Simulation summary

compound	symmetry	case	functional	E_form [eV]
K3BP2	C2/c	V_P×, 24-atom supercell, elemental reference states	HSE	3.70